According to SevenNet-l3i5 (machine-learned potential), orthorhombic Bi1 In1 O4 (Cmmm) (+0.75% isotropic strain within the (001) plane) has a volume of 14.1 Å³/atom.